Calculated properties

B2Ge2O8Sr (#62) by r²SCAN => √⟨u²⟩ per Cartesian component for Sr at 298 K 0.083 Å, √⟨u²⟩ per Cartesian component for Ge at 298 K 0.063 Å, √⟨u²⟩ per Cartesian component for B at 298 K 0.073 Å, √⟨u²⟩ per Cartesian component for O at 298 K 0.092 Å
AgGaSeTe (#9) by r²SCAN+rVV10 and r²SCAN => Fröhlich α (electrons) 0.176, electron polaron binding energy 4.3 meV, polaron mass for electrons 0.091 mₑ, hole polaron coupling constant (Froehlich alpha) 0.323, binding energy E_pol of a hole polaron 8.0 meV, average LO phonon energy 25 meV
As2CuO7Sc (#5) by r²SCAN => static relative permittivity 13.0
K2ZnGe2O6 (C2221) by r²SCAN => Fröhlich α (electrons) 3.48, electron polaron binding energy 131 meV, polaron mass for electrons 0.90 mₑ, hole polaron coupling constant (Froehlich alpha) 8.80, average LO phonon energy 36 meV
BaNd2PdO5 (P4/mbm), at 300 K by r²SCAN => cubic anharmonic force as a percentage of the harmonic force at classical thermal displacements 15, 4ph percentage of the scattering rate of heat-carrying modes 11, percentage contribution of tunneling to thermal conductivity 14
ordered In1.5Ga0.5O3 (#206), n-type carriers by r²SCAN with spin–orbit coupling => Seebeck coefficient at 300 K and a carrier concentration of 1e+18 cm⁻³ -296 uV/K, Seebeck coefficient at 300 K and a carrier concentration of 1e+19 cm⁻³ -122 uV/K, Seebeck coefficient at 300 K and a carrier concentration of 1e+20 cm⁻³ -32 uV/K
NaSmSe2 (R-3m) by r²SCAN+rVV10 => sodium phonon band centre 145 cm⁻¹, samarium phonon band centre 107 cm⁻¹, selenium phonon band centre 133 cm⁻¹
CdSb2Si (#122) by HSE06 with spin–orbit coupling => intrinsic a-axis conductivity per unit relaxation time (σa/τ) at T = 600 K 0.00054 ×10¹⁸ per Ω m s, intrinsic a-axis conductivity per unit relaxation time (σa/τ) at T = 900 K 0.020 ×10¹⁸ per Ω m s, ratio of c-axis electrical conductivity to relaxation time at 600 K without doping 0.00064 ×10¹⁸ per Ω m s, ratio of c-axis electrical conductivity to relaxation time at 900 K without doping 0.022 ×10¹⁸ per Ω m s
Ag2CdO4Si (#82) by HSE06 with spin–orbit coupling => 600 K intrinsic carrier concentration 2.5e+14 cm^-3, 900 K intrinsic carrier concentration 2.8e+16 cm^-3
thenardite-type Cd2O4Si, n-type carriers by HSE06 with spin–orbit coupling => Seebeck coefficient at 300 K and a carrier concentration of 1e+18 cm⁻³ -350 uV/K, Seebeck coefficient at 300 K and a carrier concentration of 1e+19 cm⁻³ -166 uV/K, Seebeck coefficient at 300 K and a carrier concentration of 1e+20 cm⁻³ -46 uV/K
AlO5ScSr2 (#46) by r²SCAN => refractive index na (E ∥ a) 1.823, index of refraction for b-polarized light 1.905, refractive index for light polarized along the c axis 1.886
AsGe2S2 (#12), positive charge carriers (holes) by HSE06 with spin–orbit coupling => (S²σ/τ)_max at T = 300 K 0.33 ×10¹⁰ W/(m K² s), (S²σ/τ)_max at T = 600 K 1.3 ×10¹⁰ W/(m K² s), (S²σ/τ)_max at T = 900 K 2.5 ×10¹⁰ W/(m K² s)